DFT results

Formula & Symmetry & Case & Method & Remark & Result \\
\hline
YRu4Sn6 & I-42m & Bi substituting for Sn (site 1 of 2), 1 in 18 & r2SCAN+D3(BJ) & - & density of states within about 0.4 eV of the Fermi energy 0.489 states/eV per atom \\
V₅S₄ & I4/m & - & RPA@r2SCAN & - & E_form -1.1 eV atom⁻¹ \\
TaNb₃Se₈ & R3m & - & TM & doubtful: the cells may differ in a second way, such as a distortion that only some of them made, so their differences needn't come from the stated change & density of states within about 0.4 eV of the Fermi energy 0.677 states/eV per atom \\
Co₄PtNi₄ & I4/mmm & - & PET-OMat-S (machine-learned potential) & - & E_form 0.0 eV atom⁻¹ \\